Computed values

When NiCaO₃ (Pm3̄m) is calculated with PBEsol+DMFT, the maximum dynamically screened moment of a d shell in the paramagnetic state is 0.084 Bohr magnetons, the largest unscreened (instantaneous) d-shell local moment is 1.194 Bohr magnetons and the quasiparticle mass enhancement 1/Z is 1.092. When AlZnTi (P6₃/mmc) is calculated with PBEsol+DMFT, the maximum dynamically screened moment of a d shell in the paramagnetic state is 0.153 Bohr magnetons, the largest unscreened (instantaneous) d-shell local moment is 1.708 Bohr magnetons and the quasiparticle mass enhancement 1/Z is 1.195. We ran PBEsol+DMFT on inverse Heusler CoMn₂Ge (under uniaxial strain of +2.4% in the [110] direction) and found that its maximum dynamically screened moment of a d shell in the paramagnetic state is 2.800 Bohr magnetons and its largest unscreened (instantaneous) d-shell local moment is 3.119 Bohr magnetons. When Ru₂SrO₆ (P3̄1m) ((112̄0) biaxial strain, ε = +0.75%) is calculated with PBEsol+DMFT, the maximum dynamically screened moment of a d shell in the paramagnetic state is 0.839 Bohr magnetons, the largest unscreened (instantaneous) d-shell local moment is 1.871 Bohr magnetons and the quasiparticle mass enhancement 1/Z is 2.010. We ran PBEsol+DMFT on PdCsO₆Br (P312) and found that its maximum dynamically screened moment of a d shell in the paramagnetic state is 0.023 Bohr magnetons and its largest unscreened (instantaneous) d-shell local moment is 1.124 Bohr magnetons. We ran PBEsol+DMFT on NbBAsO (P4/nmm) and found that its maximum dynamically screened moment of a d shell in the paramagnetic state is 0.193 Bohr magnetons, its largest unscreened (instantaneous) d-shell local moment is 1.621 Bohr magnetons and its quasiparticle mass enhancement 1/Z is 1.181. We ran PBEsol+DMFT on NiMnCo₂Fe₆ (P4mm) (P4mm chemical order, 0% hetero-pairs) and found that its maximum dynamically screened moment of a d shell in the paramagnetic state is 2.258 Bohr magnetons and its largest unscreened (instantaneous) d-shell local moment is 2.586 Bohr magnetons. When CrNi₂S₄ (I4̄2m) is calculated with PBEsol+DMFT, the maximum dynamically screened moment of a d shell in the paramagnetic state is 0.198 Bohr magnetons, the largest unscreened (instantaneous) d-shell local moment is 1.867 Bohr magnetons and the quasiparticle mass enhancement 1/Z is 1.355.